Computed values

Ru⁻ formation via the gas-phase ion-pair process Ru(CO) + e → Ru⁻ + CO⁺ + e / ωB97M-V//ωB97X-D3(BJ) (remark: not checked against measurements; an atom's spin-orbit lowering may be too small) / thermochemical threshold energy at 0 K 15.17 eV
the gas-phase dissociative ionization e⁻ + SiH(OMe)2 → SiH(OMe)⁺ + OCH3 + 2 e⁻ / B2GP-PLYP-D3(BJ)//ωB97X-D3(BJ) (remark: not checked against measurements) / thermochemical threshold energy at 0 K 11.67 eV
the gas-phase dissociative ionization e⁻ + Ga(MeCp)Me → Ga(MeCp) + CH3⁺ + 2 e⁻ / ωB97M-V//ωB97X-D3(BJ) (remark: not checked against measurements) / thermochemical threshold energy at 0 K 10.02 eV
gas-phase dissociative electron attachment e⁻ + Hf(NH2)(NMe2) → Hf(NH2) + NMe2⁻ / r2SCAN-D4//ωB97X-D3(BJ) (remark: not checked against measurements) / thermochemical threshold energy at 0 K 3.27 eV
gas-phase dissociative ionization e⁻ + InMe(NCO) → In(NCO)⁺ + CH3 + 2 e⁻ / PBE0-D3(BJ)//ωB97X-D3(BJ) (remark: not checked against measurements) / thermochemical threshold energy at 0 K 9.98 eV
gas-phase dissociative ionization e⁻ + Si(OH)2(OMe) → Si(OH)2 + OCH3⁺ (rearranged) + 2 e⁻ / r2SCAN-D4//ωB97X-D3(BJ) (remark: not checked against measurements) / thermochemical threshold energy at 0 K 10.37 eV
the gas-phase dissociative ionization e⁻ + InOF → InO + F⁺ + 2 e⁻ / PBE0-D3(BJ)//ωB97X-D3(BJ) (remark: not checked against measurements) / thermochemical threshold energy at 0 K 21.25 eV
the gas-phase dissociative electron attachment e⁻ + C2H5 → CH3CH + H⁻, parent molecule: ethyl radical / CCSD(T)//ωB97X-D3(BJ) (remark: not checked against measurements; a ground state's spin is unsure) / thermochemical threshold energy at 0 K 3.85 eV